Computed values

cubic Rh (Fm3̄m, cubic), Rh-site V impurity at the edge dislocation (b = 1/2⟨110⟩), Burgers vector 1/2⟨110⟩, line along ⟨112⟩, glide plane (111), one defect per 9.3 Å of line by PBEsol => nearest-neighbor distance of V in the bulk 2.64 Å, Löwdin partial charge of V in bulk material 0.40 e